Simulation summary

## NaSbTe2 (R-3m)
r²SCAN results
theoretical density: 5.24 g/cm3
E_hull (compound itself excluded from the hull): -27 meV per atom
cohesive energy: 2.58 eV atom⁻¹
experiment: NaSbTe2 (cubic, Fm-3m): density 5.24 g/cm³ (X-ray density, metastable, quenched)